Simulation summary

the study of doping limits (r2SCAN, against HSE06's band edges) predicts that Ag2Ga2Se3S [C2] has an n-type doping limit (E_CBM − E_F) of 0.36 eV and a p-type Fermi level limit above E_v of -0.16 eV.

the study of doping limits (r2SCAN+rVV10, against HSE06's band edges) predicts that Sr4As2O [I4/mmm] has an n-type doping limit (E_CBM − E_F) of -0.46 eV, a p-type Fermi level limit above E_v of -0.21 eV and a lower of the n-type and p-type doping limits of -0.46 eV.

the study of doping limits (r2SCAN, against HSE06's band edges) gives calcium stannate [Pnma] an n-type doping limit (E_CBM − E_F) of -0.321 eV and a p-type Fermi level limit above E_v of 1.48 eV.

the study of doping limits (r2SCAN+rVV10, against HSE06's band edges) predicts that BiSb₇Te₁₂ [C2/m] has an n-type doping limit (E_CBM − E_F) of 0.17 eV and a p-type Fermi level limit above E_v of -0.49 eV.

the study of doping limits (r2SCAN+rVV10, against HSE06's band edges) predicts that stannite Cu₂BeSnS₄ has an n-type doping limit (E_CBM − E_F) of 0.425 eV and a p-type Fermi level limit above E_v of -0.03 eV.

the study of doping limits (r2SCAN, against HSE06's band edges) predicts that chalcopyrite copper gallium telluride [I4̄2d] has an n-type doping limit (E_CBM − E_F) of 0.61 eV and a p-type Fermi level limit above E_v of -0.38 eV.

the study of doping limits (r2SCAN, against HSE06's band edges) gives Cd₂BeO₃ [Cmc2₁] an n-type doping limit (E_CBM − E_F) of -1.25 eV, a p-type Fermi level limit above E_v of 0.68 eV and a lower of the n-type and p-type doping limits of -1.25 eV.

the study of doping limits (r2SCAN+rVV10, against HSE06's band edges) gives chalcopyrite AgGaSe2 [I-42d] an n-type doping limit (E_CBM − E_F) of 0.43 eV and a p-type Fermi level limit above E_v of -0.23 eV.

the study of doping limits (r2SCAN+rVV10, against HSE06's band edges) predicts that ordered Mg₀.₅Hg₀.₅Te₀.₅Se₀.₅ [R3m] has an n-type doping limit (E_CBM − E_F) of 0.08 eV and a p-type Fermi level limit above E_v of -0.46 eV.

the study of doping limits (r2SCAN, against HSE06's band edges) predicts that CaY₂O₄ [Fd3̄m] has an n-type doping limit (E_CBM − E_F) of 0.40 eV and a p-type Fermi level limit above E_v of 1.89 eV.

the study of doping limits (r2SCAN+rVV10, against HSE06's band edges) predicts that ordered Cd₀.₅Zn₀.₅Te₀.₂₅Se₀.₇₅ [C2] has an n-type doping limit (E_CBM − E_F) of -0.36 eV and a p-type Fermi level limit above E_v of -0.25 eV.

the study of doping limits (r2SCAN, against HSE06's band edges) predicts that BiAl₂S₄ [P4/nnc] has an n-type doping limit (E_CBM − E_F) of 0.58 eV.